DFT results

| Compound | Symmetry | Theory | Remark | Energy of mixing from PtAl and PtGa in the Pm-3m structure [meV/atom] |
|---|---|---|---|---|
| ordered PtAl0.75Ga0.25 | No. 229 | LDA | doubtful: it includes the strain energy of another functional's geometry | 8.020 |